First-principles data

crystal	symmetry	case	method	remark	work function Φ [eV]
intermetallic LaGa3Al	No. 107	(100) slab, 11.2-Å-thick slab	r2SCAN+SOC	-	3.86
cobalt aluminum silicide (CoAl2Si2)	No. 12	(010) slab, 5.5-Å-thick slab	vdW-DF3-opt1	-	4.90
intermetallic CuGaAl	No. 129	(100) slab, 10.2-Å-thick slab	GAM	doubtful	4.31
lanthanum platinum arsenide (LaPtAs)	-	(110)-oriented film, slab thickness of about 7 Å, indexed in the ordered cell, La atoms nearest the surface replaced with Eu	HSE06 hybrid DFT	-	3.88
yttrium silver silicide (YAgSi)	No. 62	(100) slab, 14.1-Å-thick slab	HSEsol	-	2.18
intermetallic Ca3Rh	No. 62	(100) slab, 7.6-Å-thick slab	DFT (PBEsol)	-	2.70
Hf2S (dihafnium sulfide)	No. 194	(11-20) slab, 6.7-Å-thick slab	BEEF-vdW	-	3.71
calcium germanide (CaGe3)	-	(101)-oriented film, ≈13 Å thick, Ge → Si substitution at the outermost Ge sites	DFT (PBEsol)	-	4.21
Sr2NiCu	-	(10-10) film, about 7 Å thick (on the ordered crystal's own axes)	HSE06 hybrid DFT	-	2.81
intermetallic BaPtBi3	No. 31	(010) slab, 6.5-Å-thick slab	HSE06 hybrid DFT	-	3.31
intermetallic Fe3CoNi	-	(11-20)-oriented film, ≈7 Å thick, Fe → Mn substitution at the outermost Fe sites	WC	-	3.56
FeCu2Al4	R-3m	(10-11) surface, 10.5 Å film	rMS-RPBEl	-	3.91
yttrium ruthenium germanide (YRu2Ge2)	No. 139	(100) slab, 4.2-Å-thick slab	r2SCAN meta-GGA	-	4.47
Mg4Au3As	R-3m	(10-10) surface, 6.7 Å film	DFT (PBEsol)	-	4.03
MnFe5Al6	Cmmm	(010) surface, 6.1 Å film	HSE06 hybrid DFT	doubtful	4.62
intermetallic Ca2Pd3	No. 64	(110) slab, 9.4-Å-thick slab	HSE06 hybrid DFT	-	3.43